Simulation summary

## Li₃NbS₄ (No. 217)
HSE06 results
calculated energy gap: 2.2 eV

## MnO₂ (No. 60)
r2SCAN+U results
calculated energy gap: 1.2 eV
expt.: MnO2 (pyrolusite, P42/mnm): band gap = 0.25 eV